Calculated properties

| Formula | Symmetry | System | Theory | Remark | Result |
|---|---|---|---|---|---|
| bare TiN(100) | - | C atom (bonded to O and S, and to N of the surface) of intact adsorbed COS, coverage 0.86 per nm² | r²SCAN+rVV10 | - | bond length C-O 1.28 Å; bond length C-S 1.72 Å; bond length C-N (to the surface) 1.39 Å; height above the adsorbate-free surface's top heavy atom 1.4 Å |
| bixbyite In2O3 | Ia-3 | C on O's site next to Ti on In's site, charge +2, C1 symmetry | RPBE at r²SCAN's lattice | - | bond length C-O (at the defect) 1.388 Å |
| HfO2(001) (monoclinic, aminated, 3.8 bridging NH2 + 3.8 bridging OH per nm²) | - | C atom (bonded to O, and to Hf of the surface) of intact adsorbed CO, coverage 0.95 per nm² | r²SCAN+rVV10 | the surface is metastable, as it has a lower form | bond length C-O 1.13 Å; bond length C-Hf (to the surface) 2.50 Å; height above the adsorbate-free surface's top heavy atom 1.0 Å |
| ordered Hf0.5Zr0.5O2 | #7 | C–Mg complex (C(O)–Mg(Hf)), polar orthorhombic phase, Hf and Zr in alternate (001) planes, charge -2, at a 3-fold site of O, C1 symmetry | PBEsol at r²SCAN's lattice | - | bond length C-O (at the defect) 1.492 Å |
| uncovered (110) face of tantalum | - | C atom (in C4O4W; bonded to O and W) of the adsorbed product of the step W(CO)5* → W(CO)4* + CO* (earlier: W(CO)6 dissociates at its bond to CO), coverage 0.81 per nm² | r²SCAN+rVV10 | the product may have lower forms | bond length C-O 1.15 Å; bond length C-W 2.01 Å; height above the adsorbate-free surface's top heavy atom 3.7 Å |
| bare Al(111) | - | C atom (in C11H10Co2O5; bonded to O and Co; one of 5 alike) of the adsorbed product of the step CCTBA → CO* + C11H10Co2O5* (CCTBA dissociates at its Co-C bond), coverage 0.91 per nm² | r²SCAN+rVV10 | the product may have lower forms | bond length C-O 1.15 Å; bond length C-Co 1.77 Å; height above the adsorbate-free surface's top heavy atom 3.1 Å |